{"compound": "surface obtained by adding 6.3 HF units per nm² to clean Ge(100) with p(2×2) dimer buckling", "system": "recoil ejection of HF from the surface, HF given 1.415 eV along the outward surface normal as one unit, without covalent bonds to the substrate, F the outermost atom, 1.28 nm² cell, T = 0 K, one MD run", "method": "r2SCAN molecular dynamics", "remark": "may be off, as the trajectory didn't conserve energy well", "kinetic energy of the HF along the normal (at 14.8 fs) [eV]": 1.20, "kinetic energy of the HF along the normal (at 29.8 fs) [eV]": 0.98, "kinetic energy of the HF along the normal (at 47.8 fs) [eV]": 0.78, "kinetic energy of the HF along the normal (at 65.8 fs) [eV]": 0.64, "kinetic energy of the HF along the normal (at 86.8 fs) [eV]": 0.53, "kinetic energy of the HF along the normal (at 110.8 fs) [eV]": 0.44}